First-principles data

With DFT (PBEsol), we obtain for PbCa3 (space group Pm-3m) (under uniaxial strain of +1.6% in the [001] direction) a theoretical band gap of 0.00 eV.
Calculations on Ga2PSb (space group P-4m2) with DFT-LDA yield a theoretical band gap of 0.00 eV.